Computed values

- LiIrSSe in R3m: r²SCAN E$_f$ -0.63 eV/atom